fcc Rh (111) deposited on β-YSF (0001); r2SCAN+rVV10 with HSE06 band edges (remark: this method failed a lab check: a barrier's change between two metals on one substrate); electron barrier 1.57 eV; hole barrier 1.97 eV
I4/mmm TiAl3(112) on Fd-3m La2Zr2O7(110); r2SCAN+rVV10 with HSE06 band edges (remark: this method failed a lab check: a barrier's change between two metals on one substrate); electron barrier 1.70 eV; hole barrier 3.85 eV
rhombohedral KYS2 (10-14)/half-Heusler LiZnP (110) heterojunction; r2SCAN+rVV10 with HSE06 band edges; valence offset (film less substrate) -1.62 eV; conduction offset (film less substrate) -0.217 eV
P4/mbm Hf3Ge2(110) on Pm-3m CsBr(110); r2SCAN+rVV10 (remark: this method failed a lab check: work of separation); work of separation 0.707 J/m²
Ga0.4375In0.5625As/In0.5625Al0.25Ga0.1875As heterojunction (substrate: InAs(001)); HSE06 + spin-orbit coupling; electron barrier from the first layer into the second 0.250 eV; hole barrier from the first layer into the second 0.151 eV; calculated first layer's gap 0.208 eV; calculated second layer's gap 0.609 eV
4H-SiC–a-TaO2.14N0.24 interface; r2SCAN (remark: a learned potential made the glass); insulator density 7.27 g/cm³; insulator's optical permittivity 4.33
monoclinic TiO (20-1) deposited on hexagonal LaGa2 (10-12); r2SCAN+rVV10; work of separation 1.62 J/m²; shortest distance across 2.60 Å; contact potential -1.20 eV
GaN–a-Nd0.6Al0.4O1.5 interface; dielectric-dependent PBE0 (remark: a learned potential made the glass; 4f levels left out); calculated insulator gap 5.83 eV
rhombohedral MgPdF6 (0001)/rhombohedral Al2O3 (0001) heterojunction, coincidence cell 2; r2SCAN+rVV10 with HSE06 band edges; valence offset (film less substrate) -2.32 eV; conduction offset (film less substrate) -6.28 eV
Pm-3m TmTl(111) on Fm-3m Cu(111); r2SCAN+rVV10; work of separation 2.32 J/m²; shortest distance across 2.62 Å; contact potential -0.699 eV
β-In0.25Al0.75GaO3/β-Ga2O3 heterojunction (substrate: β-In0.25Al0.75GaO3(010)); a dielectric-dependent hybrid + spin-orbit coupling; electron barrier from the first layer into the second -0.518 eV; calculated first layer's gap 5.55 eV; calculated second layer's gap 5.05 eV
monoclinic MgWO4 (010)/cubic BAs (110) heterojunction; r2SCAN+rVV10 with HSE06 band edges; valence offset (film less substrate) -3.70 eV; conduction offset (film less substrate) -0.644 eV